We ran LDA+SOC on hexagonal Mn3Ge (P63/mmc) (+0.8% biaxial strain in the (0001) plane) and found that its net magnetization is 1.53 μB per atom. Measurements on unstrained Mn3Ge (D0_22, I4/mmm) find a saturation moment per atom of 0.23 μB (298 K, composition Mn3.4Ge).
When LiNi2IO6 (R3) is calculated with r2SCAN+rVV10, the net magnetization is 0.00 μB per atom.
When Mg<sub>3</sub>Sc<sub>4</sub>Ir (P4/mmm, no. 123) is calculated with vdW-DF-cx (remark: doubtful), the net magnetization is 0.00 μB per atom.
When Ti<sub>2</sub>Ag<sub>5</sub>Au (Cmmm, no. 65) is calculated with PBEsol, the net magnetization is 0.12 μB per atom.
We ran r2SCAN on Mn<sub>2</sub>C (Pnnm, no. 58) and found that its net magnetization is 1.77 μB per atom.
When iron(II) oxide (P4<sub>2</sub>/mmc, no. 131) (keeping the CuO lattice) is calculated with PBEsol, the net magnetization is 1.14 μB per atom.
When CrAu4 (C2/m) (+1.5% biaxial strain in the (001) plane) is calculated with HISS, the net magnetization is 0.00 μB per atom.
When Ca<sub>2</sub>CoNiIn<sub>4</sub> (Amm2, no. 38) (keeping the Ca<sub>2</sub>NiAuIn<sub>4</sub> lattice) is calculated with optB88-vdW, the net magnetization is 0.06 μB per atom.
When CaVO3 (Cmcm) is calculated with PBEsol, the net magnetization is 0.20 μB per atom.
We ran PBEsol on CoPt<sub>2</sub>Sn (P4/mmm, no. 123) (remark: not the ground state) and found that its net magnetization is 0.26 μB per atom.
When MnCoPtAu (Pmmm, no. 47) is calculated with AM05 (remark: not the ground state; doubtful: the run may have ended in a false, metastable or unconverged electronic or spin state), the net magnetization is 0.41 μB per atom.
When Sr2MnO2Cl2 (I4/mmm) (+1.6% uniaxial strain along [001]) is calculated with HSE06, the net magnetization is 0.71 μB per atom.